4H-carborundum, (V_C–F_C) defect complex, kk configuration on C sites, total magnetic moment 0 μ_B for q = +3 and 1 μ_B for q = +2, metastable configuration for q = +3 by DFT-HSE06 (remark: such energies were too low in their lab check) => vertical emission energy if radiative (electron capture at charge +3) 1.61 eV, vertical photoionization energy (electron release from charge +2) 2.75 eV, vertical emission energy if radiative (hole capture at charge +2) 0.39 eV, vertical photoionization energy (hole release from charge +3) 1.53 eV
m-hafnium dioxide, (V_O–Ca_Hf) defect complex, 3-fold Hf-coordinated O site, mean distance 2.08 Å, total magnetic moment 0 μB for q = 0 and 1 μB for q = -1, metastable configuration for q = -1 by HISS (remark: the host also self-traps holes; such values missed their lab check) => vertical emission energy if radiative (hole capture at charge -1) 3.57 eV, vertical photoionization energy (hole release from charge 0) 6.45 eV